First-principles data

1. gaseous CHI, name: iodomethylene: r2SCAN-D4//ωB97X-D3(BJ) (remark: a ground state's spin is unsure) electronic energy of the triplet relative to the singlet -0.25 eV
2. gas-phase DEA channel ZrCl2(NH2)2 + e⁻ → ZrCl2(NH2) + NH2⁻: CCSD(T)//ωB97X-D3(BJ) (remark: not checked against measurements) thermochemical threshold energy at 0 K 3.52 eV
3. ZB InP, point defect Nb_In: DD-RSH-CAM (remark: less sure for a partly filled d or f shell) transition level above valence band (+1/0) 0.62 eV, transition level below conduction band (+1/0) 0.83 eV
4. amorphous InGaZnO4, H on metal at interstitial H (charge -1): HSE06 on r2SCAN geometries (remark: such values missed their lab check, which had only other elements; a learned potential made the glass; some sites aren't minima in HSE06; some sites include a lasting rearrangement of the glass; most sites probably have a lower form) size of the quadrupole coupling C_Q of ²H (mean over 63 sites) 0.064 MHz, size of the quadrupole coupling C_Q of ²H (lowest of 63 sites) 0.026 MHz, size of the quadrupole coupling C_Q of ²H (highest of 63 sites) 0.108 MHz, scatter (1σ) of the size of the quadrupole coupling C_Q of ²H (over 63 sites) 0.017 MHz, size of the quadrupole coupling C_Q of ²H (mean over the 4 sites where it's bonded to 1 Ga) 0.074 MHz, size of the quadrupole coupling C_Q of ²H (mean over the 15 sites where it's bonded to 1 Ga and 1 Zn) 0.067 MHz
5. ferroelectric orthorhombic HfO2, point defect Na_i: r2SCAN meta-GGA (remark: this charge state isn't settled) distance from the Na atom to its nearest neighbour, O (charge -1) 2.01 Å
6. amorphous In-Ga-O with In:Ga = 3:1, O atom (bonded to 2 In and 2 Ga at 1.88 to 2.44 Å), defect-free, quenched sample 1: HSE06 on r2SCAN geometries (remark: such values missed their lab check; a learned potential made the glass) quadrupole coupling C_Q of ¹⁷O -2.42 MHz
7. Fe(C4H6)(CO)⁻ + CO⁺ ion-pair channel of gas-phase Fe(C4H6)(CO)2 under electron impact, ligand: butadiene: ωB97M-V//ωB97X-D3(BJ) (remark: not checked against measurements; a ground state's spin is unsure) thermochemical threshold energy at 0 K 14.51 eV
8. wurtzite OZn, point defect N_i, charge +2, spin 1/2, about Cs symmetry, nucleus: O with 4 Zn at 1.93 to 1.98 Å, 4.17 Å from the atom with the most spin, mean of 2 alike: DD-PBE0 on HSE06 geometries (remark: this charge is never the stable one) isotropic ¹⁷O hyperfine coupling a -2.49 MHz, axial ¹⁷O hyperfine coupling b (A∥ = a + 2b) -0.76 MHz, net spin on the atom (in its Voronoi cell) 0.004 electrons
9. gaseous TaO2Br, name: bromodioxotantalum: ωB97M-V//ωB97X-D3(BJ) change in the cation's energy on relaxing from the neutral's geometry -0.31 eV, change in the anion's energy on relaxing from the neutral's geometry -0.16 eV
10. AlHfPt (P-62c), r2SCAN structure: LAK + Boltzmann transport with a constant relaxation time (remark: the same calculation in r2SCAN missed its lab check on Hall coefficients for a constant mean free path; so anisotropic that a polycrystal's value can lie far from the mean) ordinary weak-field Hall coefficient at 295 K (negative if electron-like) (field along a) 2.99 ×10⁻¹⁰ m³/C, ordinary weak-field Hall coefficient at 295 K (negative if electron-like) (field along c) 62.1 ×10⁻¹⁰ m³/C, ordinary weak-field Hall coefficient at 295 K (negative if electron-like) (averaged over directions) 22.7 ×10⁻¹⁰ m³/C
11. Ru(0001)-(1×1)-H with H in all fcc hollows, N atom (in C3H2CoNO4; bonded to H, O and Co, and to Ru of the surface) of reacted Co(CO)3(NO) (turned into C3HCoNO4 (with H from the slab, on H and Ru)), coverage 0.99 per nm²: RPBE ΔSCF on r2SCAN+rVV10 geometries (remark: not checked against measurements; other products may be lower) core-level N 1s binding-energy shift (relative to N bonded to O and Co in gaseous Co(CO)3(NO), after adding the adsorbate-free surface's work function) -4.07 eV
12. freestanding (001)-oriented monoclinic HfO2 (P21/c) thin film with a thickness of 6 cation layers, 2×1 cell, bare, doped with 1 La for Hf and 1 interstitial H per 53 Å² cell, dopants in the outermost cation layer: r2SCAN on r2SCAN+rVV10 geometries (remark: the same calculation in r2SCAN+rVV10 missed its lab check) segregation energy from the film's middle (negative if favorable) -3.442 eV per La